Calculated properties

When K3HgNi2F9 in P-3m1 is calculated with r2SCAN+U, the volume is 14.6 Å3/atom.
When Ru<sub>4</sub>CuGa<sub>5</sub> in P4/mmm is calculated with r2SCAN, the volume is 13.4 Å3/atom.